Q: What does r²SCAN give for Sb_Si at the (114)[1-10] symmetric tilt grain boundary in C11b WSi2 (one segregated atom for every 0.82 nm² of boundary) (remark: not checked against measurements)?
A: The segregation energy at the most stable site, relative to a substitutional site in bulk WSi2 (negative = favorable segregation) is -1.03 eV.